Calculated properties

MgSc2GeO6 [R3, rhombohedral] was studied in SevenNet-0+D3(BJ) (machine-learned potential), where its elastic stiffness c44 equals 82.13 GPa, its Hill-averaged Poisson ratio equals 0.293, its longitudinal sound velocity v_l (polycrystalline) equals 7.865 km/s, its polycrystalline transverse sound velocity equals 4.254 km/s and its Debye temperature from elastic constants equals 641.3 K.
BeZn3S4 [I-42m] was studied in MACE-MPA-0 (machine-learned potential), where its elastic stiffness c44 equals 54.77 GPa, its max. Γ phonon freq. (computed cell) equals 474.9 cm⁻¹, its Hill-averaged Poisson ratio equals 0.284, its longitudinal sound velocity v_l (polycrystalline) equals 5.880 km/s, its polycrystalline transverse sound velocity equals 3.227 km/s and its Debye temperature from elastic constants equals 404.1 K.
Ni6AgSb [P-6m2, hexagonal] was studied in SevenNet-l3i5 (machine-learned potential), where its elastic stiffness c44 equals 51.35 GPa, its Hill-averaged Poisson ratio equals 0.363, its longitudinal sound velocity v_l (polycrystalline) equals 5.125 km/s, its polycrystalline transverse sound velocity equals 2.378 km/s and its Debye temperature from elastic constants equals 341.9 K.
Within PET-OMAD-S (machine-learned potential), ZnAlAsSe [R3m, rhombohedral] is found to have an elastic stiffness c44 of 29.32 GPa, a Hill-averaged Poisson ratio of 0.283, a longitudinal sound velocity v_l (polycrystalline) of 4.909 km/s, a polycrystalline transverse sound velocity of 2.699 km/s and a Debye temperature from elastic constants of 316.8 K.
W3Mo3Al2 [P-4m2, tetragonal] was studied in EAM (force field) (remark: doubtful: it relaxed to a cell whose proportions differ from the given one's by over 8%), where its elastic stiffness c44 equals 89.91 GPa, its Hill-averaged Poisson ratio equals 0.320, its longitudinal sound velocity v_l (polycrystalline) equals 5.435 km/s, its polycrystalline transverse sound velocity equals 2.795 km/s and its Debye temperature from elastic constants equals 368.3 K.
Within HISS, MgYCuZn [F-43m, cubic] is found to have an elastic stiffness c44 of 40.38 GPa, a Hill-averaged Poisson ratio of 0.275, a longitudinal sound velocity v_l (polycrystalline) of 4.621 km/s, a polycrystalline transverse sound velocity of 2.573 km/s and a Debye temperature from elastic constants of 318.1 K.
Within PET-OMat-S (machine-learned potential), BeAg2SiTe4 [I-4, tetragonal] is found to have an elastic stiffness c44 of 24.48 GPa, a Hill-averaged Poisson ratio of 0.320, a longitudinal sound velocity v_l (polycrystalline) of 3.535 km/s, a polycrystalline transverse sound velocity of 1.821 km/s and a Debye temperature from elastic constants of 198.4 K.
Within PBEsol, RbCdIrBr6 [P312] is found to have an elastic stiffness c44 of 5.51 GPa, a max. Γ phonon freq. (computed cell) of 227.8 cm⁻¹, a Hill-averaged Poisson ratio of 0.323, a longitudinal sound velocity v_l (polycrystalline) of 2.229 km/s, a polycrystalline transverse sound velocity of 1.141 km/s and a Debye temperature from elastic constants of 117.4 K.
Within PET-OMat-S (machine-learned potential), Y2LuAuZn2 [P-3m1, trigonal] is found to have an elastic stiffness c44 of 32.16 GPa, a Hill-averaged Poisson ratio of 0.285, a longitudinal sound velocity v_l (polycrystalline) of 3.729 km/s, a polycrystalline transverse sound velocity of 2.043 km/s and a Debye temperature from elastic constants of 240.2 K.
GaAl4Sb5 [I-4m2, tetragonal] was studied in PET-OMAD-S (machine-learned potential), where its elastic stiffness c44 equals 37.26 GPa, its Hill-averaged Poisson ratio equals 0.248, its Vickers hardness predicted by an empirical model equals 4.316 GPa, its longitudinal sound velocity v_l (polycrystalline) equals 4.356 km/s, its polycrystalline transverse sound velocity equals 2.520 km/s and its Debye temperature from elastic constants equals 271.0 K.
VTiGe [P-62m, hexagonal] was studied in MACE-MPA-0 (machine-learned potential), where its elastic stiffness c44 equals 94.81 GPa, its Hill-averaged Poisson ratio equals 0.307, its longitudinal sound velocity v_l (polycrystalline) equals 6.306 km/s, its polycrystalline transverse sound velocity equals 3.327 km/s and its Debye temperature from elastic constants equals 446.7 K.
AgIn3Sb2Te2 [P-4m2, tetragonal] was studied in PET-OMAD-S+D3(BJ) (machine-learned potential), where its elastic stiffness c44 equals 25.04 GPa, its Hill-averaged Poisson ratio equals 0.326, its longitudinal sound velocity v_l (polycrystalline) equals 3.467 km/s, its polycrystalline transverse sound velocity equals 1.762 km/s and its Debye temperature from elastic constants equals 184.0 K.
K3BO3 [P63/m] was studied in MACE-MPA-0+D3(BJ) (machine-learned potential), where its elastic stiffness c44 equals 6.97 GPa, its Hill-averaged Poisson ratio equals 0.332, its longitudinal sound velocity v_l (polycrystalline) equals 4.103 km/s, its polycrystalline transverse sound velocity equals 2.059 km/s and its Debye temperature from elastic constants equals 240.2 K.
Within PET-MAD-S 1.6 (machine-learned potential), Cd2Zn3S3Se2 [R3m, rhombohedral] is found to have an elastic stiffness c44 of 18.96 GPa, a Hill-averaged Poisson ratio of 0.333, a longitudinal sound velocity v_l (polycrystalline) of 4.324 km/s, a polycrystalline transverse sound velocity of 2.162 km/s and a Debye temperature from elastic constants of 253.8 K.
Within Stillinger-Weber (force field), Zn5SSe4 [I-4, tetragonal] is found to have an elastic stiffness c44 of 34.85 GPa, a Hill-averaged Poisson ratio of 0.316, a longitudinal sound velocity v_l (polycrystalline) of 4.730 km/s, a polycrystalline transverse sound velocity of 2.453 km/s and a Debye temperature from elastic constants of 290.8 K.
Ti2WB2 [P4/mbm, tetragonal] was studied in PET-MAD-S 1.6 (machine-learned potential), where its elastic stiffness c44 equals 158.9 GPa, its Hill-averaged Poisson ratio equals 0.204, its longitudinal sound velocity v_l (polycrystalline) equals 6.876 km/s, its polycrystalline transverse sound velocity equals 4.193 km/s and its Debye temperature from elastic constants equals 610.2 K.
MgHg4Se4Te [I-4m2, tetragonal] was studied in MACE-MPA-0 (machine-learned potential), where its elastic stiffness c44 equals 21.56 GPa, its Hill-averaged Poisson ratio equals 0.335, its longitudinal sound velocity v_l (polycrystalline) equals 2.925 km/s, its polycrystalline transverse sound velocity equals 1.456 km/s and its Debye temperature from elastic constants equals 154.2 K.
YPd3Ga4 [P4/mmm, tetragonal] was studied in PET-OMat-S (machine-learned potential), where its elastic stiffness c44 equals 21.39 GPa and its Hill-averaged Poisson ratio equals 0.442.
Ga3AlBAs5 [R3m, rhombohedral] was studied in PET-MAD-S 1.6 (machine-learned potential), where its elastic stiffness c44 equals 44.40 GPa, its Hill-averaged Poisson ratio equals 0.232, its Vickers hardness predicted by an empirical model equals 7.204 GPa, its longitudinal sound velocity v_l (polycrystalline) equals 5.267 km/s, its polycrystalline transverse sound velocity equals 3.111 km/s and its Debye temperature from elastic constants equals 372.3 K.
Within PET-OMat-S (machine-learned potential), In3BSbAs3 [R3m, rhombohedral] is found to have an elastic stiffness c44 of 25.47 GPa, a Hill-averaged Poisson ratio of 0.276, a Vickers hardness predicted by an empirical model of 4.296 GPa, a longitudinal sound velocity v_l (polycrystalline) of 4.114 km/s, a polycrystalline transverse sound velocity of 2.288 km/s and a Debye temperature from elastic constants of 253.5 K.
Within SevenNet-l3i5 (machine-learned potential), La2Ni3Ge [P-6m2, hexagonal] is found to have an elastic stiffness c44 of 16.45 GPa, a Hill-averaged Poisson ratio of 0.419, a longitudinal sound velocity v_l (polycrystalline) of 3.952 km/s, a polycrystalline transverse sound velocity of 1.477 km/s and a Debye temperature from elastic constants of 183.6 K.
InGa4Sb5 [I-4, tetragonal] was studied in PBEsol, where its elastic stiffness c44 equals 35.74 GPa, its Hill-averaged Poisson ratio equals 0.260, its Vickers hardness predicted by an empirical model equals 4.251 GPa, its longitudinal sound velocity v_l (polycrystalline) equals 3.932 km/s, its polycrystalline transverse sound velocity equals 2.240 km/s and its Debye temperature from elastic constants equals 239.4 K.
RbRhTe2 [R-3m] was studied in SevenNet-0 (machine-learned potential), where its elastic stiffness c44 equals 13.04 GPa, its Hill-averaged Poisson ratio equals 0.360, its longitudinal sound velocity v_l (polycrystalline) equals 3.069 km/s, its polycrystalline transverse sound velocity equals 1.435 km/s and its Debye temperature from elastic constants equals 153.9 K.
Sc2InS [R3m] was studied in MACE-MPA-0 (machine-learned potential), where its elastic stiffness c44 equals 45.31 GPa, its Hill-averaged Poisson ratio equals 0.265, its longitudinal sound velocity v_l (polycrystalline) equals 5.000 km/s, its polycrystalline transverse sound velocity equals 2.827 km/s and its Debye temperature from elastic constants equals 338.5 K.
Within HSE12s, Ca2AgCd [Fm-3m, cubic] is found to have an elastic stiffness c44 of 20.06 GPa, a Hill-averaged Poisson ratio of 0.291, a longitudinal sound velocity v_l (polycrystalline) of 3.418 km/s, a polycrystalline transverse sound velocity of 1.856 km/s and a Debye temperature from elastic constants of 203.2 K.
AgCuCdPbSe4 [I-4, tetragonal] was studied in PET-OMat-S (machine-learned potential), where its elastic stiffness c44 equals 19.95 GPa, its Hill-averaged Poisson ratio equals 0.361, its longitudinal sound velocity v_l (polycrystalline) equals 3.265 km/s, its polycrystalline transverse sound velocity equals 1.524 km/s and its Debye temperature from elastic constants equals 168.5 K.
CdHgSSe [R3m, rhombohedral] was studied in MACE-MPA-0 (machine-learned potential), where its elastic stiffness c44 equals 11.59 GPa, its Hill-averaged Poisson ratio equals 0.358, its longitudinal sound velocity v_l (polycrystalline) equals 3.151 km/s, its polycrystalline transverse sound velocity equals 1.482 km/s and its Debye temperature from elastic constants equals 162.3 K.
In4Al2PBi5 [P3m1, trigonal] was studied in PBEsol, where its elastic stiffness c44 equals 14.04 GPa, its Hill-averaged Poisson ratio equals 0.318, its longitudinal sound velocity v_l (polycrystalline) equals 3.104 km/s, its polycrystalline transverse sound velocity equals 1.605 km/s and its Debye temperature from elastic constants equals 165.7 K.
zircon-type titanium orthosilicate was studied in PBEsol, where its elastic stiffness c44 equals 112.4 GPa, its max. Γ phonon freq. (computed cell) equals 1017 cm⁻¹, its Hill-averaged Poisson ratio equals 0.305, its longitudinal sound velocity v_l (polycrystalline) equals 9.752 km/s, its polycrystalline transverse sound velocity equals 5.170 km/s and its Debye temperature from elastic constants equals 806.8 K.
Zr2MoPd [P4/mmm] was studied in PET-MAD-S 1.6 (machine-learned potential), where its elastic stiffness c44 equals 39.22 GPa, its Hill-averaged Poisson ratio equals 0.353, its longitudinal sound velocity v_l (polycrystalline) equals 4.488 km/s, its polycrystalline transverse sound velocity equals 2.140 km/s and its Debye temperature from elastic constants equals 269.8 K.
Within MACE-MPA-0 (machine-learned potential), Ge5C3 [R3m, rhombohedral] is found to have an elastic stiffness c44 of 12.79 GPa and a Hill-averaged Poisson ratio of 0.298.
Within PET-OMat-S (machine-learned potential), CaYAg2Ge2 [P-3m1, trigonal] is found to have an elastic stiffness c44 of 30.70 GPa, a Hill-averaged Poisson ratio of 0.268, a longitudinal sound velocity v_l (polycrystalline) of 4.090 km/s, a polycrystalline transverse sound velocity of 2.304 km/s and a Debye temperature from elastic constants of 271.6 K.